Simulation summary

Task: estimate the GGA-PBEsol result for TiW$_2$CrCo$_8$ [#156].
Answer: total magnetic moment per atom 0.41 Bohr magnetons per atom

Q: What does PBEsol+SOC give for NpSi$_3$ [#123] ((001)-plane biaxial strain: +1.6%)?
A: The total magnetic moment per atom is 0.00 Bohr magnetons per atom.

Task: estimate the r2SCAN meta-GGA result for Co$_2$Pd$_3$Ni$_2$ [#160].
Answer: total magnetic moment per atom 0.91 Bohr magnetons per atom

Q: What does r2SCAN meta-GGA give for BaInVF$_6$ [#156] (all spins aligned parallel)?
A: The total magnetic moment per atom is 0.22 Bohr magnetons per atom.

Task: estimate the HSE06 hybrid DFT result for LiZrCoSi [#131].
Answer: total magnetic moment per atom 0.24 Bohr magnetons per atom

Q: What does WC give for BaNi$_4$InO$_7$ [#216] (tetrahedral spin order)?
A: The total magnetic moment per atom is 0.00 Bohr magnetons per atom.

Task: estimate the v2-sregTM result for TiRuO$_3$ [#166].
Answer: total magnetic moment per atom 0.00 Bohr magnetons per atom

Task: estimate the WC result for CoP2O6 [P-31m] (remark: not the ground state).
Answer: total magnetic moment per atom 0.33 Bohr magnetons per atom